rhombohedral Ga6Al2NP7 (space group R3m, rhombohedral), S replacing P (S_P) (site 3 of 7), substitution level 1/21
functional: DFT-HSE06
calculated occupied-unoccupied gap: 0.000 eV

HfSnPtSe6, neutral Se-on-Pt antisite defect (Se_Pt) in a sheet, cell size N_atoms = 36
functional: HSEsol
conduction band minimum below the vacuum level: 4.92 eV

tetragonal Pb8Te (space group I4/mmm, tetragonal)
functional: optPBE-vdW
D(E) averaged from about 0.2 eV below to about 0.2 eV above E_F: 0.606 states/eV per atom

trigonal NiSiP2 (space group P3m1, trigonal), (11-20) slab, 3.4 Å thick layer
functional: DFT (LDA)
D(E) averaged from about 0.2 eV below to about 0.2 eV above E_F: 0.652 states/eV per atom

tetragonal WMn2Ga (space group P4/mmm, tetragonal), (110) slab, 8.4 Å thick layer
functional: DFT-PBEsol
D(E) averaged from about 0.2 eV below to about 0.2 eV above E_F: 0.796 states/eV per atom
spin polarization near E_F: -31.88 %
largest local spin magnetic moment μ_spin: 1.836 μ_B

Ru3Te8 (space group R-3), neutral O interstitial, 33-atom cell
functional: DFT-PBEsol
calculated occupied-unoccupied gap: 0.000 eV

Cs5F4Cl (space group C2/m), (100) surface, 12.5 Å film
functional: DFT-HSE06
calculated minimum direct energy gap: 4.879 eV

TiNbWRu (space group Pmmm), neutral W vacancy, 32-atom cell
functional: HSEsol
D(E) averaged from about 0.4 eV below to about 0.4 eV above E_F: 0.535 states/eV per atom